rhombohedral In₂Ga₃P₄Sb (R3m), -1.5% uniaxial strain along [11-20]
functional: PET-MAD-S 1.6 (machine-learned potential)
E_strained − E_unstrained: 1.645 meV atom⁻¹
uniaxial stress σ (positive in tension): -1.426 GPa

Sr6IrO (P-31m), +0.8% uniaxial strain along [0001]
functional: vdW-DF2
calculated bandgap energy: 0.00 eV